Simulation summary

Ca<sub>4</sub>Cu<sub>3</sub>In<sub>2</sub>P<sub>5</sub> [#187], temperature: 300 / PET-MAD, anharmonic (SCPH), static frequency at 300 K, on a structure that the potential relaxed and DFT didn't / static-limit frequency of the softest q = 0 optical phonon at 300 K from SCPH with a machine-learned force field: 41 cm⁻¹
K<sub>3</sub>As [#194] / vdW-DF-cx / calculated band gap: 0.20 eV
Cs<sub>2</sub>HgS [#160] / r2SCAN+rVV10 / crystal density: 4.45 g/cm^3 / energy relative to the most stable decomposition products: 143 meV per atom / cohesion energy: 2.17 eV atom⁻¹
Ag<sub>13</sub>OsO<sub>6</sub> [#226] / r²SCAN / hyperbolic bandwidth: 0.00 eV / metric chroma (C*): 18 / lightness L*: 79 / CIELAB red–green component: -3 / b* color value (+ yellow, − blue): 18 / minimum plasma energy over polarizations: 2.57 eV
InS [#58] / r2SCAN, of the electrons alone, at long wavelengths / refractive index n: 2.800 / optical anisotropy Δn: 0.466
Li2Ge3ON4 [Cm] / DD-RSH-CAM with spin-orbit coupling / calculated band gap: 3.97 eV
Al<sub>2</sub>CO [#33] / r²SCAN / m<sub>h</sub>* along the heaviest direction: 2.08 mₑ / energy separation between the highest and second-highest valence bands at the VBM k-point: 0.00 eV / smallest vertical gap to the next band up among states near the conduction band edge: 1.32 eV / smallest energy separation to the next band among states near the valence band maximum: 0.00 eV
Cs<sub>4</sub>Cu<sub>3</sub>Cd<sub>5</sub>Sb<sub>15</sub> [#146] / r2SCAN+rVV10 / minimum optical vibrational frequency: 33 cm⁻¹ / highest Γ-point phonon frequency including LO–TO splitting: 198 cm⁻¹ / in-phase vibration frequency of Cs and its periodic replicas: 55 cm⁻¹
GaHF<sub>2</sub> [#129] / HSE06+D3 / calculated band gap: 5.67 eV
Mg<sub>2</sub>HfB<sub>6</sub> [#191] / r2SCAN+rVV10 / net magnetization: 0.00 μB/atom
Tl<sub>3</sub>(BH<sub>4</sub>)Br<sub>2</sub> [#21] / G0W0@r2SCAN (with r2SCAN's spin-orbit coupling added) / calculated minimum direct band gap (G0W0+SOC): 3.55 eV / lowest direct bandgap relative to the fundamental bandgap (one-shot GW with spin-orbit interaction): 0.57 eV
Mg<sub>2</sub>Ti<sub>3</sub>B<sub>2</sub>O<sub>4</sub> [#187] / r²SCAN / formation energy: -2.36 eV atom⁻¹